Formula	Symmetry	Method	Mean Sb–neighbor distance (2 nearest neighbors) [Å]	Mean As–neighbor distance (2 nearest neighbors) [Å]
K4AgAuSbAs	Cm	DFT-PBEsol	2.660	2.509